Computed values

tetragonal BaFeB (No. 129) by r2SCAN+SOC → magnetocrystalline anisotropy constant 0.42 MJ/m³, magnetic anisotropy energy (MAE) 0.17 meV per magnetic atom
Ba6Pt2Au (P-31m) by r2SCAN+rVV10 → Ba quadrupolar asymmetry parameter η_Q 0.33, main component V_zz of the EFG tensor at Au -1.44 ×10²¹ V/m², Au quadrupolar asymmetry parameter η_Q 0.00
orthorhombic La3Ir (No. 62) by r²SCAN → main component V_zz of the EFG tensor at Ir 26.6 ×10²¹ V/m², Ir quadrupolar asymmetry parameter η_Q 0.10, absolute value of eQV_zz/h at the iridium nucleus 525 MHz, max. NQR freq. (Ir) 263 MHz
monoclinic CsLiOs2O8 (No. 12), Os-189 Mossbauer data by r²SCAN → osmium nuclear quadrupole coupling e²Qq -6.98 mm/s, main component V_zz of the EFG tensor at Os -9.80 ×10²¹ V/m², Os quadrupolar asymmetry parameter η_Q 0.45
monoclinic MnP2O8 (No. 15) by r2SCAN+U → root-mean-square displacement of manganese atoms along a at 298 K 0.060 Å, √⟨u_b²⟩ of Mn at 298 K 0.064 Å, u_rms of Mn along c at 298 K 0.076 Å, root-mean-square displacement of phosphorus atoms along a at 298 K 0.064 Å, √⟨u_b²⟩ of P at 298 K 0.069 Å, u_rms of P along c at 298 K 0.072 Å
Ga2Al2Sb2O9 (Pbam), at 600 K by r²SCAN → ω at 50% κ_ph accumulation (100 nm grains) 100 1/cm
CsCa2Cr2H11 (I4/mmm) by r²SCAN → T_N 17 K, MFA critical temperature T_c 146 K, θ_CW -173 K, magnon bandwidth W 20 meV, spin-wave velocity along the slowest direction 2.2 km s⁻¹
hexagonal Mg3Ir3CuGa2 (No. 189) by r²SCAN → main component V_zz of the EFG tensor at Ir -21.8 ×10²¹ V/m², Ir quadrupolar asymmetry parameter η_Q 0.40
Fm-3m PbS(110) on P42/nmc HfO2(100) by r2SCAN+rVV10 with HSE06 band edges (remark: this method missed its lab check) → ΔE_c (PbS relative to HfO2) -3.28 eV
BaBi2B4O10 (P21/c), V on Bi's site, site 4e at 0.27 0.65 0.63 by r2SCAN with HSE06 band edges → no-phonon line energy for electron trapping by the defect in charge state +1 2.50 eV
tetragonal InGaAs2 (001) [zincblende (100)] deposited on cubic InP (100), lattice match 2 by r2SCAN+rVV10 → reversible work per unit area to separate the interface into two free surfaces 2.15 J/m²
monoclinic AuSbTe (No. 15) by r2SCAN+rVV10 → main component V_zz of the EFG tensor at Au 25.1 ×10²¹ V/m², Au quadrupolar asymmetry parameter η_Q 0.54, absolute value of eQV_zz/h at the gold nucleus 332 MHz, max. NQR freq. (Au) 174 MHz
Bi12GeO20 (I23), Sn on Bi's site, in the growth that favours it most by r2SCAN with HSE06 band edges → defect formation energy ΔH_D,q (q = +1, E_F = E_V) -0.57 eV
hexagonal MoO3 (No. 173) by r²SCAN → per-axis rms displacement of Mo atoms from equilibrium at 0 K 0.033 Å, per-axis rms displacement of O atoms from equilibrium at 0 K 0.057 Å
tetragonal V4Al3 (No. 139) by r²SCAN → energy above the hull (EAH) 93 meV/atom
triclinic Sr3Ga4O9 (No. 2) by r²SCAN → hole Fröhlich coupling constant 13.6